Simulation summary

| crystal | symmetry | functional | Rh-projected ⟨ω_ph⟩ [cm⁻¹] | Sn-projected ⟨ω_ph⟩ [cm⁻¹] |
|---|---|---|---|---|
| RhSn2 | I4/mcm | r²SCAN | 124 | 118 |